First-principles data

| compound | space group | functional | calculated VBM–CBM gap [eV] |
|---|---|---|---|
| Sn2Cu2Co3Hf3Sc2Sb3 | Imm2 | r2SCANh | 0.81 |
| Y2CdWO7 | Cmcm | hybrid DFT (HSE06) | 2.77 |
| TcVNiO7 | P-3 | r2SCAN+U+rVV10 | 2.39 |
| ordered ZnSn0.5Si0.5P2 | I-4 | r2SCANh | 2.00 |